Computed values

We ran PBEsol on a neutral Al vacancy (site 1 of 3) in In2GaAl3P6 (Pm) (24-atom cell) (remark: doubtful) and found that its net spin moment of the cell is 0.084 μB and its largest spin moment on one atom is 0.026 μB.
We ran r2SCAN on In substituting for Ni in Ni2GeO4 (Fd-3m) (1 in 8) (remark: doubtful: the moment doesn't fit the electron count, so bands are partly filled on this k-mesh) and found that its net spin moment of the cell is 13.29 μB and its largest spin moment on one atom is 1.663 μB.
We ran r2SCAN+D3(BJ) on a neutral iodine-site vacancy (site 1 of 2) in PtBr2I2 (P-1) (30-atom cell) and found that its net spin moment of the cell is 1 μB and its largest spin moment on one atom is 0.255 μB.
We ran PBEsol on a gallium atom occupying a silicon lattice site in titanium orthosilicate (F-43m) (1 in 4) and found that its net spin moment of the cell is 1 μB and its largest spin moment on one atom is 0.070 μB.
When a ruthenium atom occupying a silicon lattice site in pyrite-type SiN2 (1 in 16) is calculated with PBEsol+U, the net spin moment of the cell is 2.001 μB and the largest spin moment on one atom is 1.340 μB.
When a neutral zinc-site vacancy in gunningite (H2ZnSO5) (36-atom cell) is calculated with r2SCAN, the net spin moment of the cell is 2 μB and the largest spin moment on one atom is 0.266 μB.
When a tin atom occupying a zinc lattice site in stannite-type Cu2ZnSiTe4 (1 in 4) is calculated with HSE06 (remark: doubtful), the net spin moment of the cell is 0.000 μB.
When a bismuth atom occupying a magnesium lattice site (site 2 of 2) in dimagnesium silicate (P-3m1) (1 in 12) is calculated with r2SCAN+rVV10, the net spin moment of the cell is 1 μB and the largest spin moment on one atom is 0.193 μB.
When a neutral As vacancy (site 1 of 5) in Ga2Al3As5 (Cm) (30-atom cell) is calculated with PBEsol (remark: doubtful), the net spin moment of the cell is 0.326 μB and the largest spin moment on one atom is 0.036 μB.
We ran r2SCAN on a neutral nitrogen-site vacancy (site 1 of 8) in ScAlN2 (Pm) (32-atom cell) (remark: doubtful) and found that its net spin moment of the cell is 0.125 μB and its largest spin moment on one atom is 0.017 μB.
We ran r2SCAN on a neutral Ca-on-Ba antisite (site 1 of 2) in Ba3CaRu2O9 (P63/mmc) (30-atom cell) (remark: not the ground state; doubtful: a missing or small moment may come from starting with too little spin, or none) and found that its net spin moment of the cell is 8 μB and its largest spin moment on one atom is 1.113 μB.
When Ta substituting for W in Na2WO4 (I41/amd) (1 in 4) is calculated with LAK, the net spin moment of the cell is 1 μB and the largest spin moment on one atom is 0.211 μB.